* pristine Cu(111), C atom (bonded to 2 H and 2 C; one of 2 alike) of intact adsorbed tricarbonyl(1,3-cyclohexadiene)ruthenium, coverage 1.14 per nm²: r2SCAN ΔSCF on r2SCAN+rVV10 geometries (remark: not checked against measurements; at best metastable, as a reacted form is lower) initial-state part of the C 1s shift (relative to C bonded to 2 H and 2 C in gaseous Ru(chd)(CO)3, after adding the adsorbate-free surface's work function) 1.05 eV
* bare (0001)-oriented β-Si3N4 surface, Cl atom (in BCl2; bonded to B) of reacted BCl3 (split into BCl2 (on N and Si) and Cl (on Si)), coverage 0.67 per nm²: r2SCAN ΔSCF on r2SCAN+rVV10 geometries (remark: its lab check passed, but had no case like this; the surface is metastable, as it has a lower form; other products may be lower) Cl 2p3/2 binding energy (referenced to the vacuum level of the adsorbate-free surface, calibrated to one measured line) 206.31 eV
* second transition state of Si-O bond rupture in the wet etching of SiO2 by aqueous OH⁻ (cluster model Si(OH)3-OSiH3), no further explicit waters, etchant at 1 mol/L, associative path; at this point: Si-O breaks: B3LYP-D4/C-PCM distance between the central Si and the leaving O 2.323 Å, imaginary frequency magnitude 185 cm-1
* H-terminated 4H-SiC(0001) (one H per surface Si atom), band of the symmetric Si-C stretch of CH3 bonded to Si (one mode per cell) at the reacting site after the step Si-H* + SiMe3(NMe2) → Si-SiMe3* + HNMe2, 1.0 nm² cell: r2SCAN+rVV10 (remark: the product may have lower forms) mean bond length ⟨r⟩ of the stretching bonds 1.882 Å, Cartesian harmonic force constant k coupling the two atoms along their bond 13.3 eV/Å², participation of the named motion in the band 79 %